1. hexagonal SiSn [#186], +1% biaxial strain parallel to (0001): GFN1-xTB (tight binding) (remark: without LO-TO splitting) highest zone-center phonon 355 cm-1
2. monoclinic La₆P₄TeSe [#12]: r2SCAN mean distance from Te to its 6 nearest neighbours 3.199 Å, mean distance from Se to its 6 nearest neighbours 3.109 Å
3. cubic Fe [#225], P = 5 GPa: r2SCAN (remark: doubtful) bulk modulus 338 GPa [expt.: Fe (α, bcc, Im-3m) at ambient pressure: bulk modulus = 173 GPa (single crystal, 298 K, derived from measured single-crystal elastic constants)]
4. trigonal Pt₂Te₃S [#164]: HSE06+D3(BJ) (remark: doubtful: the cell and its end members may not have kept one structure) energy of mixing from PtS2 and PtTe2 in the P-3m1 structure 72.49 meV/atom
5. monoclinic BiSbNb₂O₈ [#8]: r2SCAN (remark: doubtful) hole mass (harmonic mean over directions) 2.824 m_e
6. trigonal CaYAg₂Ge₂ [#164]: r2SCAN formation energy -0.6 eV/atom
7. cubic Tl₂VF₆ [#225], under uniaxial strain of +0.8% in the [111] direction: SCAN+rVV10 (remark: doubtful: the average over energy may be far from the value at the Fermi level itself, and can even change the other way) density of states within about 0.2 eV of the Fermi level 0.873 states/eV per atom
8. cubic ZrFeRhGa [#216], -0.75% biaxial strain parallel to (001): BLYP computed band gap 0.0 eV